First-principles data

Q: What does DFT-HSE06 give for GaMgRhZr (space group F-43m)?
A: The calculated VBM–CBM gap is 0.00 eV.